Computed values

1. ordered W$_{0.5}$Mo$_{0.5}$Te$_2$, free-standing 2D crystal, +1.5% uniaxial strain in its plane, at right angles to a shortest lattice vector: HSE06@PBE calculated smallest valence-to-conduction band gap at the same k-point 1.620 eV
2. ZnSnO$_2$ [Imma, #74]: rev-vdW-DF2 calculated smallest valence-to-conduction band gap at the same k-point 1.812 eV
3. Ga$_5$AlP$_2$As$_4$ [R3, #146], at 2 GPa: HSE06@PBE calculated smallest valence-to-conduction band gap at the same k-point 1.726 eV
4. HfSnSe$_4$ [P-3m1, #164]: HSEsol calculated smallest valence-to-conduction band gap at the same k-point 1.564 eV
5. ordered Sn$_{0.25}$Si$_{0.75}$O$_2$ [Cmmm, #65]: PBE calculated smallest valence-to-conduction band gap at the same k-point 3.179 eV
6. HfSiO$_4$ [Cmmm, #65]: GW (G0W0@PBE) calculated smallest valence-to-conduction band gap at the same k-point 3.768 eV
7. Sr2ZnN2 [I4/mmm], +2% biaxial strain in the (001) plane: GW (G0W0@PBE) calculated smallest valence-to-conduction band gap at the same k-point 1.750 eV
8. In$_4$BP$_5$ [Cm, #8], +2% biaxial strain in the (001) plane, other dimensions held: r2SCAN calculated smallest valence-to-conduction band gap at the same k-point 0.860 eV